When a Zn atom (neighbours O at 2.11, 2.14, 2.15, 2.23 and 2.26 Å; H at 1.80 Å; nearest metal Zn at 3.10 Å; 1.8 Å from the defect) at an O vacancy holding one H (charge -1; as H on metal; the missing O was bonded to 2 In, 1 Ga and 1 Zn; nearest metals Zn at 2.0 Å, Ga at 2.1 Å, In at 2.3 Å, In at 2.5 Å and In at 3.2 Å) in In-Ga-Zn oxide (amorphous, 3:1:1 metal atomic ratio) is calculated with HSE06 on r2SCAN geometries (remark: such values missed their lab check; a learned potential made the glass; it may ionize in a larger cell; metals trap two of the electrons, and in HSE06 such forms are almost never as stable as charge +1), the ⁶⁷Zn quadrupole coupling C_Q (eQV_zz/h) is -8.0 MHz and the η (EFG) is 0.64.